Pb6Sn2Te5S3 (Cm); PBEsol (remark: doubtful: the cell and its end members may not have kept one structure); excess enthalpy over a mechanical mixture of R-3m Pb3SnS4 and R-3m Pb3SnTe4: 42.81 meV atom⁻¹